DFT results

Crystal & Space group & Functional & Result \\
\hline
Ru2CoAl3 & P4/mmm & PBEsol & formation energy from the elements -0.62 eV/atom \\
Mn3Ni2 & Immm & PET-OMat-S (machine-learned potential) & polycrystalline shear modulus in the Voigt-Reuss-Hill approximation 79.27 GPa; Hill Young's modulus EH 204.0 GPa; polycrystalline Poisson's ratio ν (Hill average) 0.287; isotropic aggregate VP 5.572 km/s; shear sound speed (polycrystalline) 3.045 km/s; θD from elastic constants 455.1 K \\